Computed values

AsCaLaTe [R3m]
functional: HSE
optical permittivity ε$_{opt}$: 8.35
index of refraction (n): 2.89
birefringence: 0.130
normal-incidence reflectance below the band gap: 0.236
electronic polarizability volume: 20.9 Å³ per formula unit

tin(II) sulfate [P$\bar{1}$]
functional: HSE
optical permittivity ε$_{opt}$: 3.45
index of refraction (n): 1.86
birefringence: 0.082
normal-incidence reflectance below the band gap: 0.090
electronic polarizability volume: 9.03 Å³ per formula unit

MgMo2O4 [Fd-3m]
functional: PBEsol+U
optical permittivity ε$_{opt}$: 4.60
ionic dielectric constant ε$_{ion}$: 4.30
index of refraction (n): 2.15
birefringence: 0.000
normal-incidence reflectance below the band gap: 0.133
electronic polarizability volume: 11.0 Å³ per formula unit

InGeTe3 [R-3]
functional: r2SCAN and r2SCAN+rVV10
optical permittivity ε$_{opt}$: 11.8
ionic dielectric constant ε$_{ion}$: 6.12
index of refraction (n): 3.43
birefringence: 0.695
normal-incidence reflectance below the band gap: 0.301
electronic polarizability volume: 29.7 Å³ per formula unit